crystal	space group	case	functional	m_e* [mₑ]
Si2GeO6	No. 21	-0.8% biaxial strain in the (001) plane	GGA-PBEsol	0.54